Computed values

1. WSTe, 2D sheet, two monolayers stacked with a 180° twist, sulfur above tungsten: optB86b-vdW (remark: doubtful) ionization energy 3.30 eV
2. BiSbSe₃, 2D sheet: PBE+D3(BJ) (remark: doubtful) ionization energy 5.60 eV
3. BiSbTe3, sheet, two layers, parallel, Te over a deeper Te: PBE+D3 (remark: doubtful) ionization energy 4.92 eV
4. Zn₂PBr, 2D sheet, two monolayers stacked with a 180° twist, bromine above phosphorus: r2SCAN (remark: doubtful) ionization energy 4.45 eV
5. InGaSSe, 2D sheet, bilayer, 180° twist, Se above a hollow site: PBE+D3(BJ) ionization energy 5.78 eV
6. Bi₂SSe₂, 2D sheet, parallel bilayer, Se-on-Se stacking: PBEsol+D3(BJ) ionization energy 5.58 eV
7. tungsten disulphide (WS₂), 2D sheet: LDA ionization energy 5.67 eV
8. InGaTe2, sheet, two layers, turned 180°, Te over In: r²SCAN+D3(BJ) (remark: doubtful) ionization energy 5.33 eV
9. ZrSSe, 2D sheet, two monolayers stacked with a 180° twist, sulfur above selenium: optB88-vdW (remark: doubtful) ionization energy 6.05 eV
10. molybdenum disulphide (MoS₂), 2D sheet: HSE06 ionization energy 6.35 eV
11. bismuth(III) selenide (Bi₂Se₃), 2D sheet, two monolayers stacked with a 180° twist, selenium above bismuth: PBE+D3(BJ) ionization energy 5.58 eV
12. platinum diselenide (PtSe₂), 2D sheet: HSE06 ionization energy 6.13 eV
13. MoSe2, sheet, two layers, parallel, Se over Se: rev-vdW-DF2 ionization energy 5.53 eV
14. germanium carbide (GeC), 2D sheet, two monolayers stacked with a 180° twist, carbon above germanium: rev-vdW-DF2 ionization energy 5.08 eV
15. WSe2, sheet, two layers, turned 180°, Se over Se: r²SCAN+rVV10 ionization energy 5.32 eV
16. copper iodide (CuI), 2D sheet, bilayer, parallel stacking, I over Cu: revPBE+D3(BJ) ionization energy 4.57 eV